According to r²SCAN, an O atom (bonded to 1 In, 1 Ga and 1 Zn; 3.49 Å from the defect) at interstitial H (charge -1; as a hydroxyl; nearest metals Ga at 2.5 Å, Zn at 2.7 Å, In at 3.0 Å, In at 3.2 Å and Zn at 3.6 Å) in InGaZnO4 (amorphous) (remark: such values missed their lab check; a learned potential made the glass; metals trap two of the electrons, and in HSE06 such forms are almost never as stable as charge +1; includes a lasting rearrangement of the glass; the sign means little, as η is near 1) has a quadrupole coupling C_Q of ¹⁷O of -4.67 MHz and a field-gradient asymmetry η of 0.95. According to HSE06 on r2SCAN geometries, an O atom (of a hydroxyl; neighbours Zn at 1.99 Å (which has 4 O), In at 2.15 Å (6 O); H at 0.986 Å; 0.99 Å from the defect) at interstitial H (charge +1; as a hydroxyl; nearest metals Zn at 2.3 Å, Zn at 2.5 Å, In at 2.7 Å, Ga at 2.9 Å and Ga at 3.0 Å) in amorphous In-Ga-Zn-O (In:Ga:Zn = 2:2:1) (remark: such values missed their lab check; a learned potential made the glass; includes a lasting rearrangement of the glass) has a quadrupole coupling C_Q of ¹⁷O of -5.18 MHz and a field-gradient asymmetry η of 0.40. At the LAK on r2SCAN geometries level, an O atom (bonded to 1 Ga and 3 Zn; 3.24 Å from the defect) at an O vacancy (charge +2; the missing O was bonded to 1 Ga and 2 Zn; nearest metals Zn at 2.4 Å, Zn at 2.6 Å, Ga at 2.8 Å, Ga at 3.4 Å and Ga at 3.4 Å) in amorphous In-Ga-Zn-O (In:Ga:Zn = 1:3:2) (remark: such values missed their lab check; a learned potential made the glass) shows a quadrupole coupling C_Q of ¹⁷O of 1.87 MHz. According to HSE06 on r2SCAN geometries, an O atom (bonded to 1 In, 1 Ga and 2 Zn; 2.94 Å from the defect) at an O vacancy holding one H (charge +1; as H on metal; the missing O was bonded to 1 In and 2 Ga; nearest metals Ga at 2.1 Å, Ga at 2.4 Å, In at 2.7 Å, Zn at 3.2 Å and Zn at 3.2 Å) in amorphous In-Ga-Zn oxide (In:Ga:Zn = 2:1:2) (remark: such values missed their lab check; a learned potential made the glass) has a quadrupole coupling C_Q of ¹⁷O of 3.70 MHz. According to r²SCAN, an O atom (bonded to 1 Ga and 2 Zn; 2.88 Å from the defect) at interstitial H (charge +1; as a hydroxyl; nearest metals Ga at 2.4 Å, Zn at 2.4 Å, Zn at 2.6 Å, Ga at 3.2 Å and Zn at 3.4 Å) in amorphous In-Ga-Zn-O (In:Ga:Zn = 1:3:6) (remark: such values missed their lab check; a learned potential made the glass) has a quadrupole coupling C_Q of ¹⁷O of 4.86 MHz and a field-gradient asymmetry η of 0.04. According to HSE06 on r2SCAN geometries, an O atom (bonded to 2 Ga and 1 Zn; 2.72 Å from the defect) at an O vacancy holding two H (charge 0; as two H on metals; the missing O was bonded to 1 In and 2 Ga; nearest metals Ga at 1.8 Å, In at 2.1 Å, Ga at 2.5 Å, Zn at 3.3 Å and Ga at 3.4 Å) in amorphous In-Ga-Zn oxide (In:Ga:Zn = 2:3:1) (remark: such values missed their lab check; a learned potential made the glass) has a quadrupole coupling C_Q of ¹⁷O of 5.79 MHz. At the r²SCAN level, an O atom (bonded to 2 In and 2 Zn; 3.97 Å from the defect) at interstitial H (charge -1; as H on metal; nearest metals Zn at 1.7 Å, In at 2.0 Å, Ga at 2.5 Å, Zn at 3.0 Å and In at 3.1 Å) in amorphous In-Ga-Zn-O (In:Ga:Zn = 4:2:3) (remark: such values missed their lab check; a learned potential made the glass; usually not the lowest form at this charge; includes a lasting rearrangement of the glass) shows a quadrupole coupling C_Q of ¹⁷O of 2.38 MHz and a field-gradient asymmetry η of 0.67. According to HSE06 on r2SCAN geometries, an O atom (bonded to 2 In and 2 Zn; to 2 In and 1 Zn without the defect; 3.65 Å from the defect) at an O vacancy holding one H (charge -1; as H on metal; the missing O was bonded to 4 In; nearest metals Ga at 1.7 Å, In at 1.7 Å, In at 1.8 Å, In at 3.2 Å and Zn at 3.6 Å) in amorphous In-Ga-Zn oxide (In:Ga:Zn = 4:1:1) (remark: such values missed their lab check; a learned potential made the glass; it may ionize in a larger cell; metals trap two of the electrons, and in HSE06 such forms are almost never as stable as charge +1) has a quadrupole coupling C_Q of ¹⁷O of 4.44 MHz. At the LAK on r2SCAN geometries level, an O atom (bonded to 2 In and 2 Zn at 1.93 to 2.31 Å) in amorphous In-Zn oxide (In:Zn = 1:3) (defect-free, quenched sample 4) (remark: such values missed their lab check; a learned potential made the glass) shows a quadrupole coupling C_Q of ¹⁷O of 1.96 MHz. According to HSE06 on r2SCAN geometries, an O atom (bonded to 3 Ga; 3.48 Å from the defect) at interstitial H (charge -1; as a hydroxyl; nearest metals Ga at 2.3 Å, Ga at 2.4 Å, In at 2.6 Å, Ga at 2.8 Å and Ga at 3.0 Å) in a-InGaO (In:Ga = 1:5) (remark: such values missed their lab check; a learned potential made the glass; metals trap two of the electrons, and in HSE06 such forms are almost never as stable as charge +1) has a quadrupole coupling C_Q of ¹⁷O of 6.44 MHz. According to HSE06 on r2SCAN geometries, an O atom (bonded to 3 In and 1 Ga; 3.31 Å from the defect) at an O vacancy (charge +2; the missing O was bonded to 2 In, 1 Ga and 1 Zn; nearest metals Zn at 2.1 Å, In at 2.4 Å, Ga at 2.5 Å, In at 2.7 Å and Zn at 3.3 Å) in amorphous In-Ga-Zn-O (In:Ga:Zn = 3:1:1) (remark: such values missed their lab check; a learned potential made the glass; includes a lasting rearrangement of the glass) has a quadrupole coupling C_Q of ¹⁷O of -1.28 MHz. According to HSE06 on r2SCAN geometries, an O atom (bonded to 3 In; 2.93 Å from the defect) at an O vacancy holding one H (charge +1; as H on metal; the missing O was bonded to 4 In; nearest metals In at 2.0 Å, In at 2.4 Å, In at 2.5 Å, In at 2.6 Å and In at 3.2 Å) in a-InGaO (In:Ga = 3:1) (remark: such values missed their lab check; a learned potential made the glass) has a quadrupole coupling C_Q of ¹⁷O of 5.66 MHz.